Compound; Symmetry; System; Theory; VBM depth below vacuum [eV]
GaN2OP (010); No. 8; slab thickness = 13.2 Å; PBE0@PBE; 8.59
gamma-SnF2; P41212; (001) surface, 6.1 Å film; DFT-r2SCAN; 6.03
SSeSn; No. 10; free-standing 2D crystal, 3-layer slab; optB88-vdW; 6.31
Cu2S2Sr (101); No. 139; slab thickness = 10.7 Å; r2SCAN0; 5.63